Calculated properties

| formula | symmetry | system | theory | remark | result |
|---|---|---|---|---|---|
| hexagonal La2O3 | P-3m1 | F on O's site next to a vacancy of O, charge -1, spin 1, on the O site with 6 La at a mean 2.73 Å and the O site with 4 La at a mean 2.39 Å, about Cs symmetry, nucleus: La with 5 O at 2.31 to 2.84 Å and 1 F at 2.95 Å, 3.81 Å from the atom with the most spin, mean of 2 alike | DD-PBE0 on HSE06 geometries | - | net spin on the atom (in its Voronoi cell) 0.163 electrons |
| monoclinic HfO2 | - | (Ba_Hf–Ba_Hf) defect complex, charge -1, spin 1/2, about C1 symmetry, nucleus: Hf with 8 O at 2.12 to 2.32 Å, 2.32 Å from the atom with the most spin | r2SCAN on HSE06 geometries | this charge is never the stable one | net spin on the atom (in its Voronoi cell) -0.011 electrons |
| Si | - | (Au_Si–Li_i) defect complex, charge -1, spin 1/2, about C1 symmetry, nucleus: Si with 4 Si at 2.35 to 2.37 Å, 5.88 Å from the atom with the most spin | PBEsol on HSE06 geometries | - | net spin on the atom (in its Voronoi cell) 0.030 electrons |
| low quartz (SiO2) | - | (Zr_Si–Zr_Si) defect complex, charge +1, spin 1/2, about C1 symmetry, nucleus: Si with 4 O at 1.61 Å, 4.24 Å from the atom with the most spin | PBEsol on HSE06 geometries | - | net spin on the atom (in its Voronoi cell) 0.000 electrons |
| 4H-SiC | - | Ru_Si, 4H polytype, charge -1, spin 1/2, on the hexagonal site of Si, about Cs symmetry, nucleus: Si with 4 C at 1.87 to 1.90 Å, 3.09 Å from the atom with the most spin, mean of 2 alike | HSE06 hybrid DFT | - | net spin on the atom (in its Voronoi cell) 0.008 electrons; net s spin on the atom (in its PAW sphere) 0.001 electrons; net p spin on the atom (in its PAW sphere) 0.002 electrons |
| Ge | - | (C_Ge–S_Ge) defect complex, at the measured lattice, charge +1, spin 1/2, about C3v symmetry, nucleus: Ge with 4 Ge at 2.45 Å, 7.49 Å from the atom with the most spin, mean of 3 alike | DD-PBE0 on HSE06 geometries | - | net spin on the atom (in its Voronoi cell) 0.007 electrons |
| α-Al2O3 | - | (C_Al–Ca_Al) defect complex, charge -1, spin 1/2, about C1 symmetry, nucleus: C with 3 O at 1.34 to 1.43 Å, part of the defect and with the most spin | r2SCAN on HSE06 geometries | - | net spin on the atom (in its Voronoi cell) 0.703 electrons |
| GaP | - | (Te_P–V_Ga) defect complex, charge +1, spin 3/2, about C3v symmetry, nucleus: P with 4 Ga at 2.36 to 2.37 Å, 3.79 Å from the atom with the most spin, mean of 3 alike | PBEsol on HSE06 geometries | the ground state is unsure; not a gapped ground state in this method | net spin on the atom (in its Voronoi cell) 0.050 electrons |
| β-Si3N4 | P63/m, No. 176 | Rh_i, charge +1, spin 1, about S6 symmetry, nucleus: Rh with 6 N at 2.46 Å and 6 Si at 2.81 Å, part of the defect and with the most spin | DD-PBE0 on HSE06 geometries | - | net spin on the atom (in its Voronoi cell) 1.641 electrons |
| wurtzite GaN | P63mc | Mn on Ga's site next to Zn on Ga's site, charge -1, spin 2, about Cs symmetry, nucleus: N with 1 Mn at 1.89 Å, 2 Ga at 1.91 Å and 1 Zn at 2.09 Å, 1.89 Å from the atom with the most spin | r2SCAN on HSE06 geometries | - | net spin on the atom (in its Voronoi cell) -0.041 electrons |
| HfZrO4 | Pc, No. 7 | (Al_Hf–F_O) defect complex, polar orthorhombic phase, Hf and Zr in alternate (001) planes, charge -1, spin 1/2, on the O site with 2 Hf and 1 Zr at a mean 2.11 Å, about C1 symmetry, nucleus: Zr with 6 O at 2.05 to 2.25 Å and 1 F at 2.56 Å, with the most spin | PBEsol on HSE06 geometries | - | net spin on the atom (in its Voronoi cell) 0.362 electrons |
| bixbyite Y2O3 | - | Hf_Y, charge 0, spin 1/2, on the Y site with 6 O at a mean 2.28 Å, about C1 symmetry, nucleus: Y with 6 O at 2.24 to 2.38 Å, 3.81 Å from the atom with the most spin | HSE06 hybrid DFT | - | net spin on the atom (in its Voronoi cell) 0.131 electrons; net s spin on the atom (in its PAW sphere) 0.005 electrons; net p spin on the atom (in its PAW sphere) 0.019 electrons; net d spin on the atom (in its PAW sphere) 0.060 electrons; net f spin on the atom (in its PAW sphere) 0.004 electrons |